Pd6ZnSb [P4/mmm] | DFT (r2SCAN) | average Bader charge of Pd: -0.22 e | average Bader charge of Zn: 0.56 e | average Bader charge of Sb: 0.74 e
LiScBr4 [P2/m] | r²SCAN+rVV10 | average Bader charge of Li: 0.91 e | average Bader charge of Sc: 1.92 e | average Bader charge of Br: -0.71 e
ScMg4Pd5 [P4/mmm] | DFT (r2SCAN) | average Bader charge of Sc: 1.60 e | average Bader charge of Mg: 1.58 e | average Bader charge of Pd: -1.58 e
RhPd3B2 [Pm] | DFT (r2SCAN) | average Bader charge of Rh: -0.19 e | average Bader charge of Pd: -0.08 e | average Bader charge of B: 0.22 e
PbBeSi2O6 [C2/c] | DFT (r2SCAN) | average Bader charge of Pb: 1.45 e | average Bader charge of Be: 1.77 e | average Bader charge of Si: 3.34 e | average Bader charge of O: -1.65 e
Ba2BiTaO6 [C2/m] | DFT (r2SCAN) | average Bader charge of Ba: 1.59 e | average Bader charge of Bi: 1.94 e | average Bader charge of Ta: 2.98 e | average Bader charge of O: -1.35 e
Mn3O2F4 [P-1] | r²SCAN+U | average Bader charge of Mn: 1.83 e | average Bader charge of O: -1.16 e | average Bader charge of F: -0.79 e
CdMn2TiO6 [R3] | r²SCAN+U | average Bader charge of Cd: 1.34 e | average Bader charge of Mn: 1.80 e | average Bader charge of Ti: 2.36 e | average Bader charge of O: -1.22 e
Cs2HgIn2Br6 [P-1] | r²SCAN+rVV10 | average Bader charge of Cs: 0.85 e | average Bader charge of Hg: -0.02 e | average Bader charge of In: 1.02 e | average Bader charge of Br: -0.62 e
BaMg8Zn4 [I4/mmm] | DFT (r2SCAN) | average Bader charge of Ba: 0.91 e | average Bader charge of Zn: -2.18 e
Hf2Co3Si [P63/mmc] | DFT (r2SCAN) | average Bader charge of Hf: 1.48 e | average Bader charge of Co: -0.85 e | average Bader charge of Si: -0.41 e
Ti5Ga2Al [I4/mmm] | DFT (r2SCAN) | average Bader charge of Ti: 0.65 e | average Bader charge of Ga: -1.03 e | average Bader charge of Al: -1.17 e